DFT results

Formula & System & Functional & Remark & Infrared intensity (per cell, field normal to the surface) [km/mol] \\
\hline
hydroxylated α-Al$_2$O$_3$(0001) with a bridging OH density of 15.3 nm⁻² & band of the bend of OH bonded to two Al (the lower in wavenumber of 2 such; 2 modes per cell) at the reacting site before the step O-H* + SiH2Cl2 → O-SiH2Cl* + HCl, 1.4 nm² cell & PBEsol & not checked against measurements; less sure, as it couples to atoms that were held & 11 \\
β-Si$_3$N$_4$(0001) with surface densities of 6.0 nm⁻² for NH$_2$ and 6.0 nm⁻² for NH & band of the symmetric N-C stretch of CH3 bonded to N (mixed with the rock of CH3 bonded to N; one mode per cell) at the reacting site after the step N-H* + SiMe2(NMe2)2 → N-SiMe2(NMe2)* + HNMe2, 1.5 nm² cell & PBEsol & not checked against measurements; the product may have lower forms & 18 \\